Simulation summary

Task: estimate the GGA-PBEsol result for rhombohedral ordered Mg0.25Cd0.25Zn0.5S (space group No. 160) (+1.5% (0001) biaxial strain, out-of-plane dimension fixed).
Answer: calculated smallest direct gap 1.538 eV

Measurements on unstrained NaSbO3 (ilmenite, R-3) find a band gap of 3.6 eV.
Task: estimate the LDA result for orthorhombic NaSbO3 (space group No. 63) (+2% axial strain in the [010] direction).
Answer: calculated smallest direct gap 0.999 eV